First-principles data

trigonal tellurium(0001) surface in P3121, trigonal, 6.0 Å thin film by PBE+D3(BJ) -> electron affinity 5.17 eV; vs measured: Te (hexagonal, P3121): electron affinity = 4.44 eV
AlIn4N2Sb3(11-20) surface in R3m, rhombohedral, 4.1 Å thin film by PBEsol -> electron affinity 3.94 eV
Ag2Na3F5(010) surface in Immm, orthorhombic, 4.9 Å thin film by HSE06@PBE -> electron affinity 3.20 eV
W4SeS7, two-dimensional structure by r2SCAN (remark: doubtful) -> electron affinity 4.07 eV
GaAlN2(11-20) surface in P3m1, trigonal, 6.3 Å thin film by HSE06@PBE -> electron affinity 3.32 eV
Al2PAs(11-20) surface in R3m, rhombohedral, 5.9 Å thin film by r2SCAN -> electron affinity 5.13 eV
AlN in Fm-3m, (110) surface, 15.7 Å film by LAK -> electron affinity 2.98 eV; vs measured: AlN (P63mc): electron affinity = 1.9 eV
Si (silicon), (110) facet, film thickness: 9.7 Å, termination: H by HSE06 -> electron affinity 3.38 eV